Simulation summary

compound & symmetry & case & method & remark & result \\
\hline
amorphous In-Ga-Zn oxide (In:Ga:Zn = 2:1:3) & - & O atom (bonded to 2 In and 2 Zn; 3.80 Å from the defect) at interstitial H (charge -1; as H on metal; nearest metals In at 1.8 Å, Zn at 2.4 Å, Zn at 2.5 Å, In at 2.8 Å and Zn at 3.0 Å) & r²SCAN & such values missed their lab check; a learned potential made the glass; usually not the lowest form at this charge & quadrupole coupling C_Q of ¹⁷O 1.45 MHz; field-gradient asymmetry η 0.40 \\
F-modified Al(111) (29.0 F nm⁻² added to the bare surface) & - & recoil ejection of Al from the surface, kick along the outward normal to the Al atom, which has 6 Al-F and 3 Al-Al bonds to the surface and lies 0.98 Å below the highest atom, 0.83 nm² cell at 0 K & r2SCAN molecular dynamics & this method missed its lab check on differences between elements' cohesive energies; it probably has to squeeze past another atom & threshold recoil energy 22.1 eV; ratio of the threshold recoil energy to the frozen-atom removal energy 1.26 \\
a-InGaO (In:Ga = 1:5) & - & O atom (bonded to 3 Ga at 1.84 to 2.02 Å), defect-free, quenched sample 7 & r²SCAN & such values missed their lab check; a learned potential made the glass & quadrupole coupling C_Q of ¹⁷O 4.68 MHz; field-gradient asymmetry η 0.59 \\
Al1 Ni1 & Pm$\bar{3}$m, No. 221 & antimony diffusing by the vacancy mechanism, on Al's site, paired with a vacancy of Al & RPBE on r2SCAN geometries & not checked against measurements; in the lowest pair an atom of Ni has filled the Al vacancy and left its own site empty & solute-vacancy binding energy (positive if they attract) 0.64 eV \\
4H-SiC & - & $\mathrm{Si_{C}}$–$\mathrm{N_{i}}$ complex, in its lowest form at each charge & DD-r2SCAN & the pair may not be bound; not checked against measurements & relaxation volume (charge -1, Fermi level at the valence band top) 26.0 Å³; relaxation volume (charge -1, Fermi level at the conduction band bottom) 25.6 Å³; slope of the formation energy with tensile biaxial strain in the (001) plane (charge -1, Fermi level at the valence band top) -724 meV/%; slope of the formation energy with tensile strain under uniaxial stress along [100] (charge -1, Fermi level at the valence band top, minimum over orientations) -373 meV/%; slope of the formation energy with tensile strain under uniaxial stress along [100] (charge -1, Fermi level at the valence band top, maximum over orientations) -216 meV/% \\
InGaZnO$_{4}$ in a low-density amorphous state at 4.75 g/cm³ & - & In atom (bonded to 5 O; 2.79 Å from the defect) at two interstitial H from a split H2 (charge 0; as one H on metal and a hydroxyl; the metals nearest to either H are In at 1.7 Å, Zn at 2.4 Å, Zn at 2.4 Å, In at 2.8 Å and Zn at 3.4 Å) & r²SCAN & not checked against measurements; a learned potential made the glass; the structure isn't a minimum in HSE06; with the core hole its sign may differ & initial-state In 1s binding-energy shift (relative to its element's mean in the defect-free film) 0.26 eV; initial-state In 1s binding-energy shift (relative to the same atom without the defect) 0.52 eV \\
gaseous NbCl5 & - & name: niobium pentachloride & binary-encounter-Bethe (BEB) theory on G0W0 levels//ωB97X-D3(BJ) & not checked against measurements & total electron-impact ionization cross section at 12 eV 0.206 Å²; total electron-impact ionization cross section at 15 eV 2.75 Å²; total electron-impact ionization cross section at 20 eV 8.23 Å²; total electron-impact ionization cross section at 30 eV 15.1 Å²; total electron-impact ionization cross section at 50 eV 20.4 Å²; total electron-impact ionization cross section at 70 eV 21.2 Å² \\
Si2 Ti1 & Fddd, No. 70 & random substitution of titanium by molybdenum, 11.9 per 100 lattice sites, or 36% of the Ti sites, atoms at rest, averaged over directions & PBEsol + Kubo-Greenwood & - & residual resistivity 106 μΩ cm; residual resistivity per defect concentration 8.9 μΩ cm per % of sites \\